DFT results

Crystal	Theory	Remark	Result
PtS2(0001)/TeO3(0001) interface	r2SCAN+rVV10	-	W_sep 2.16 J m-2; shortest interfacial contact distance 1.47 Å; interface dipole barrier -2.46 eV
La(111) on a rock salt-type KBr(110) substrate	r2SCAN+rVV10	this method failed a lab check: a work of adhesion's change between two substrates	W_sep 0.50 J m-2; metal–substrate work of adhesion W_a (not exceeding 2σ_metal) 0.50 J m-2; angle of contact 115 °